Task: estimate the DFT-PBEsol result for a neutral Al vacancy in GaAl3N4 (space group P-43m) (32-atom cell).
Answer: average nearest-neighbor outward relaxation at the defect site 0.211 Å and max. displacement of host atoms 0.211 Å

Task: estimate the DFT (LDA) result for the orthorhombic FeSe₂ (100) surface (4.7 Å film) (remark: doubtful).
Answer: vacuum work function 5.22 eV

Task: estimate the DFT-PBEsol result for the RbFeS₂ (001) surface (space group C2/c, no. 15) (9.5 Å film).
Answer: CBM depth below vacuum 4.39 eV

Task: estimate the DFT-PBE result for In substituting for Ge (9-fold site) in Ta5Ge3 (space group Fmmm) (1 in 12).
Answer: unit-cell parameter a 9.480 Å, length of lattice vector b 9.473 Å, c-axis lattice parameter 12.15 Å, ⟨d⟩ from the doped site to its 9 NNs 2.757 Å and relative variation of the volume per atom 1.451 %

Q: What does vdW-DF-cx give for a sheet of Sb2Se3 (space group Pnma) (1 layer) (remark: doubtful: it includes the strain energy of another functional's geometry)?
A: The ΔHf is -0.15 eV per atom.

Task: estimate the HSE06@PBE result for the (110) surface of HfSiO4 (space group I41/amd) (9.4 Å film).
Answer: ionization potential 9.17 eV

Q: What does DFT-PBEsol give for a Sc-for-Ti substitution (site 1 of 2) in Ti₃VO₈ (space group Cmmm, no. 65) (1 in 6)?
A: The unit-cell parameter a is 6.441 Å, the length of lattice vector b is 6.563 Å, the c-axis lattice parameter is 5.904 Å, the ⟨d⟩ from the doped site to its 6 NNs is 2.067 Å and the relative variation of the volume per atom is 2.040 %.

Task: estimate the DFT (LDA) result for B₄N₂AsP (space group R3m, no. 160) (remark: doubtful: it includes the strain energy of another functional's geometry).
Answer: ΔHf -0.22 eV per atom

Q: What does DFT-PBEsol give for HfZr₃O₈ (space group C222, no. 21)?
A: The me* is 0.61 m₀.

Q: What does DFT-PBEsol give for a neutral vacant Ti site (site 1 of 2) in HfWTi₂O₈ (space group Cmm2, no. 35) (24-atom cell)?
A: The average nearest-neighbor outward relaxation at the defect site is 0.177 Å and the max. displacement of host atoms is 0.331 Å.

Task: estimate the DFT-HSE06 result for a Bi-for-S substitution in a sheet of WSSe (1 in 12).
Answer: highest spin magnetic moment among all atomic sites 0.157 μB

Q: What does DFT (LDA) give for ZrSnSi2SO7 (space group Cm)?
A: The me* is 0.54 m₀.

Q: What does DFT-PBEsol give for the TaAs (100) surface (space group I4₁md, no. 109) (3.5 Å film) (remark: doubtful: it includes the strain energy of another functional's geometry)?
A: The E_surf is 1.89 J/m^2.

Task: estimate the DFT (LDA) result for the MgCdS₂ (112̄0) surface (space group P3m1, no. 156) (4.0 Å film).
Answer: E_surf 0.53 J/m^2

Task: estimate the DFT-HSE06 result for a sheet of In₅GaS₆.
Answer: theoretical largest gap near EF 2.941 eV and theoretical ε(lowest unoccupied) − ε(highest occupied) 2.941 eV

Q: What does DFT-r2SCAN give for the CaPd₂As₂ (100) surface (space group I4/mmm, no. 139) (8.6 Å film)?
A: The vacuum work function is 4.14 eV.

Q: What does DFT-PBEsol give for HfGe3O8 (space group P2/m)?
A: The D_calc is 7.146 g/cm³, the average nearest-neighbor distance ⟨dNN⟩ is 1.915 Å, the unit-cell parameter a is 4.521 Å, the length of lattice vector b is 2.971 Å, the c-axis lattice parameter is 9.072 Å and the conventional unit-cell parameter β is 90.31 °.

Experiment gives InSb (F-43m) a longitudinal speed of sound of 3.59 km/s (293 K), a transverse speed of sound of 1.91 km/s (293 K) and a Debye temperature of 203 K.
Task: estimate the PBE+D3(BJ) result for zinc-blende InSb (remark: doubtful: the k-mesh, or the interpolation on it, may be too coarse).
Answer: longitudinal sound velocity vl (polycrystalline) 3.375 km/s, transverse elastic wave velocity in the polycrystal 1.606 km/s and θD from elastic constants 163.6 K

Q: What does DFT-PBE give for the Ag₂CuAl (112̄0) surface (space group P3m1, no. 156) (4.2 Å film)?
A: The vacuum work function is 4.48 eV.

In the lab, bulk AgCl (Fm-3m) shows a smallest direct gap of 5.15 eV.
Q: What does DFT-PBE give for the (001) surface of rock-salt AgCl (space group Fm-3m) (14.0 Å film)?
A: The theoretical smallest direct gap is 2.299 eV.

Q: What does DFT-PBE give for a (110) film of VFe (about 10 Å thick) (remark: doubtful)?
A: The unit-cell parameter a is 2.879 Å, the length of lattice vector b is 4.071 Å, the average nearest-neighbor distance ⟨dNN⟩ is 2.434 Å and the distance between the outermost atomic planes is 8.287 Å.

Q: What does PBE+D4 give for the neutral S self-interstitial in InGa₃Se₃S (space group P3m1, no. 156) (32-atom cell, from the pure elements) (remark: doubtful: it includes the strain energy of another functional's geometry)?
A: The defect formation enthalpy ΔHf is -0.16 eV.

Q: What does DFT-PBE give for In substituting for Pd in LiPd2Cu (space group Fm-3m) (1 in 16)?
A: The mean density of states in a window of roughly ±0.4 eV centred on EF is 0.350 states/eV per atom.

Task: estimate the DFT (LDA) result for AlIn3 (space group Pm-3m) (remark: doubtful: the cell and its end members may not have kept one structure).
Answer: alloy formation energy referenced to the Fm3̄m phases of aluminum and indium 103.7 meV/atom